{"formula": "(101) face of alpha-cristobalite SiO2 carrying 4.9 hydroxyls per square nanometre as single silanols", "case": "N atom (in C6H19HfN4; bonded to 2 H and N, and to Si of the surface) of the adsorbed product of the step O-Hf(NEtMe)3* + N2H4 → O-Hf(NEtMe)2(NHNH2)* + HNEtMe (earlier: Hf(NEtMe)4 binds at O-H and loses NEtMe as HNEtMe), surface coverage 0.61 nm⁻²", "xc": "r2SCAN ΔSCF on r2SCAN+rVV10 geometries", "remark": "not checked against measurements; the product may have lower forms", "ΔEB(N 1s) relative to N coordinated by 2 H and one N in N2H4 gas [eV]": 0.62, "initial-state N 1s CLS vs. N with 2 H and one N as nearest neighbors in N2H4 vapor [eV]": 2.33, "core-hole screening contribution to the N 1s binding energy shift with respect to N bound to 2 H and another N in gaseous N2H4 [eV]": -1.71}